Calculated properties

Crystal  Space group  Case  Method  N(E) within ~0.2 eV of E$_F$ [states/eV per atom]
tetragonal HfTa$_3$V$_4$  P4/mmm, no. 123  keeping the HfTa$_3$Mo$_4$ lattice  SG4  1.859